First-principles data

When the point defect Sb_N in w-aluminum nitride (spin magnetic moments of 0 and 1 μB in charge states 0 and -1, respectively) is calculated with DD-r2SCAN (remark: from an extrapolated curve; such barriers missed their lab check, and real ones can be far lower), the Marcus barrier for electron capture in charge state 0 is 0.10 eV.